Calculated properties

gas-phase dissociative electron attachment e⁻ + GaMe(Me-amd) → GaMe + Me-amd⁻, Me-amd: N,N'-dimethylacetamidinato; B2GP-PLYP-D3(BJ)//ωB97X-D3(BJ) (remark: not checked against measurements); thermochemical threshold energy at 0 K: 0.68 eV
the gas-phase ion-pair formation e⁻ + BH → B⁺ + H⁻ + e⁻; CCSD(T)//ωB97X-D3(BJ) (remark: not checked against measurements); thermochemical threshold energy at 0 K: 11.01 eV
process TaHF₄(g) + e⁻ → TaHF₃(g) + F⁺(g) + 2e⁻; ωB97M-V//ωB97X-D3(BJ) (remark: not checked against measurements); thermochemical threshold energy at 0 K: 23.44 eV
process YHCl₂(g) + e⁻ → YHCl(g) + Cl⁺(g) + 2e⁻; CCSD(T)//ωB97X-D3(BJ) (remark: not checked against measurements); thermochemical threshold energy at 0 K: 18.29 eV